Computed values

formula & symmetry & theory & result \\
\hline
hexagonal BaMg3In2 & No. 194 & r2SCAN meta-GGA & ratio of absorption cross-section to particle volume for a small sphere suspended in water at wavelengths of 400 to 700 nm 17 μm²/μm³; ratio of absorption cross-section to particle volume for a small sphere suspended in water at wavelengths of 700 to 1350 nm 5.5 μm²/μm³ \\
triclinic K4FeO4 & No. 2 & HSE06 hybrid DFT & calculated smallest direct band-gap energy E_g,dir 2.62 eV \\